Compound; Symmetry; System; Method; Remark; Result
initially bare monoclinic HfO2(-111), then modified (added HCl: 3.1 per nm²); -; recoil ejection of Cl from the surface, outermost Cl atom with 1 Cl-Hf bond to the surface, recoil along the outward surface normal, 1.31 nm² cell, 0 K; r²SCAN+rVV10 on r²SCAN geometries; not checked against measurements; energy to remove a neutral Cl atom to infinity without relaxation 5.74 eV
thermal atomic layer deposition of rhodium from [Rh(acac)(cod)] and NH3 on the Rh(111) surface; -; doses: 10 Pa for 2 s then 100 Pa for 10 s, with 5 s purges, acac: acetylacetonate, cod: 1,5-cyclooctadiene; a mean-field microkinetic model on optB88-vdW//rev-vdW-DF2 (worse than guessing on published processes); "this model missed its lab check; the model has no sink for the precursor's carbon, so any that stays limits growth; self-limited growth; the cycles swing, perhaps falsely, and their mean is taken"; net Rh GPC at 400 °C 0.55 atoms/nm²
amorphous In-Ga-Zn oxide (In:Ga:Zn = 5:1:6); -; "Zn atom (bonded to 4 O; 3.60 Å from the defect) at an O vacancy holding one H (charge -1; as H on metal; the missing O was bonded to 1 In, 1 Ga and 1 Zn; nearest metals Ga at 1.8 Å, Zn at 2.1 Å, In at 2.7 Å, In at 3.0 Å and Zn at 3.0 Å)"; HSE06 on r²SCAN geometries; "such values missed their lab check; a learned potential made the glass; it may ionize in a larger cell; metals trap two of the electrons, and in HSE06 such forms are almost never as stable as charge +1; includes a lasting rearrangement of the glass"; electric quadrupole interaction constant C_Q(⁶⁷Zn) 25.9 MHz
AuAl; P21/m; cell with β = 92°; RPBE + defect scattering theory; "not checked against measurements; this defect holds the excess only below a site fraction of about 8e-03 at 400 °C"; specific residual resistivity of excess Au per at.% in the dilute limit, with Al vacancies at 2e Al sites (nearest neighbour Au at 2.59 Å) as compensating defects 22.4 micro-ohm cm
rutile SnO2; P42/mnm; Ga on Sn's site, charge +1, spin 1, about C2v symmetry, nucleus: Sn with 6 O at 2.06 to 2.07 Å, 4.68 Å from the atom with the most spin, mean of 2 alike; HSE; the isotropic part lacks core polarization; "smallest-magnitude principal value of the ¹¹⁹Sn hyperfine tensor 6.21 MHz; principal ¹¹⁹Sn hyperfine coupling constant of intermediate magnitude 6.31 MHz; principal ¹¹⁹Sn hyperfine coupling constant of largest magnitude 6.70 MHz"
HF/fluorinated rutile-TiO2(110) (F_t 5.2 nm⁻², F_br 5.2 nm⁻²); -; molecular adsorbate, areal density 0.87 nm⁻²; ωB97M-V//r²SCAN+rVV10; "not checked against measurements; depends on the slab's thickness; the surface is metastable, as it has a lower form"; binding energy to the surface (negative if bound) -0.25 eV
a-InZnO (In:Zn = 1:1); -; "In atom (with a share of the trapped electrons; neighbours O at 2.15, 2.19 and 2.26 Å; nearest metal In at 2.97 Å; 1.96 Å from the defect) at an O vacancy (charge 0; the missing O was bonded to 3 In and 1 Zn; nearest metals In at 2.0 Å, In at 2.4 Å, Zn at 2.6 Å, In at 2.8 Å and Zn at 3.4 Å)"; HSE06 on r²SCAN geometries; "such values missed their lab check, which had only other elements; a learned potential made the glass"; "C_Q (e²qQ/h) of ¹¹⁵In -321 MHz; quadrupolar asymmetry 0.61"
wurtzite AlN co-doped with Zn (25% of cation sites) and Si (25% of cation sites); -; zero stress, single Al24Zn12Si12N48 SQS, homogeneous polarization switching via the nonpolar h-BN-like phase; LDA; "the same calculation in r2SCAN+rVV10 missed its lab check; real films switch at far lower fields"; "intrinsic coercive field from the maximum slope of the switching path, forward 42.1 MV/cm; backward intrinsic coercive field (maximum-slope estimate from the switching path) 40.3 MV/cm"
elementary step CHOH* → COH* + H* at the Al/Co-terminated (110) surface of CoAl; -; -; RPBE//rev-vdW-DF2; not checked against measurements; reaction energy E_rxn, non-interacting separate adsorbates -1.02 eV
gas-phase reaction BH2(SMe) → BH + MeSH; -; -; ωB97M-V//PBE0-D3(BJ); not checked against measurements; "enthalpy change of the reaction at 298 K 451.1 kJ mol⁻¹; Gibbs free energy of reaction at 298 K and 1 bar 409 kJ mol⁻¹; Gibbs free energy of reaction at 500 K and 1 bar 380 kJ mol⁻¹; Gibbs free energy of reaction at 700 K and 1 bar 350 kJ mol⁻¹"
a-InGaZnO (In:Ga:Zn = 1:3:2); -; "Ga atom (bonded to 4 O; 3.61 Å from the defect) at interstitial H (charge +1; as a hydroxyl; nearest metals Ga at 2.3 Å, Zn at 2.4 Å, Ga at 3.3 Å, Zn at 3.3 Å and Zn at 3.4 Å)"; HSE06 on r²SCAN geometries; "such values missed their lab check; a learned potential made the glass"; C_Q (e²qQ/h) of ⁷¹Ga -18.5 MHz
bare Si(100) p(2×2) surface with tilted dimers; -; Hf atom (bonded to 3 N and 5 C, and to Si of the surface) of intact adsorbed HfCp(NMe2)3, adsorbed at an areal density of 0.85/nm²; HSE06 ΔSCF on r²SCAN+rVV10 geometries; "its lab check passed, but had no case like this; partly dissociated, with a bond stretched by over 18%; its calibration, in a metal, may not carry over; less sure, as electrons probably drifted into a level that the hole pulls down; less sure for a transition metal in a compound"; Hf 4f7/2 core ionization energy (relative to the vacuum level of the surface with no adsorbate, calibrated using one experimental peak) 21.56 eV